Calculated properties

InGaZnO4 with an amorphous structure, O atom (bonded to 1 In, 1 Ga and 2 Zn; 3.43 Å from the defect) at interstitial H (charge -1; as H on metal; nearest metals Ga at 1.6 Å, In at 2.1 Å, In at 2.7 Å, Zn at 3.3 Å and In at 3.4 Å) by DFT-r2SCAN (remark: such values missed their lab check; a learned potential made the glass; usually not the lowest form at this charge) -> ¹⁷O quadrupole coupling constant (C_Q) -3.29 MHz, electric field gradient asymmetry parameter 0.46